Computed values

r2SCAN + spin-orbit coupling predicts that mobile holes (h⁺) in Cd₂Ba₂As₃ [#12] (remark: The undoped crystal's own electrons and holes change the coefficient by 10 μV/K or more up to 10¹⁹ per cm³ at 600 K and up to 10¹⁹ at 900 K, and the second set's often at heavier doping and lower temperature too. Those values, of which some even have their sign reversed, hang on the gap, and on giving electrons and holes the same relaxation time. r2SCAN usually makes a gap too narrow. HSE06 gives these bands a gap of 0.65 eV) has a S (900 K, doping 1e+18 cm⁻³) of -9 μV/K, a S (900 K, doping 1e+19 cm⁻³) of 115 μV/K, a S (900 K, doping 1e+20 cm⁻³) of 180 μV/K and a S (900 K, doping 1e+21 cm⁻³) of 32 μV/K.